At the DFT (r2SCAN) level, WCe₂C₂ in P4₂/mnm shows a free-carrier plasma frequency of 1.15 eV, an RMS Fermi velocity of 0.95 ×10⁵ m/s, a λ × ρ_0 of 38.5 ×10⁻¹⁶ Ω m², a minimum plasma frequency of 0.62 eV, a largest principal value of ω_p of 1.34 eV and a ρ_0λ along the best axis of 28.9 ×10⁻¹⁶ Ω m².

At the DFT (r2SCAN) level, SnIn₅Ca₂ in Pbam shows a free-carrier plasma frequency of 6.31 eV, an RMS Fermi velocity of 9.45 ×10⁵ m/s, a λ × ρ_0 of 12.4 ×10⁻¹⁶ Ω m², a minimum plasma frequency of 6.13 eV, a largest principal value of ω_p of 6.43 eV and a ρ_0λ along the best axis of 12.1 ×10⁻¹⁶ Ω m².